C14H10N4O4 in P-1, at 1 GPa / HSE06+BSE / binding energy of the lowest direct exciton 2.822 eV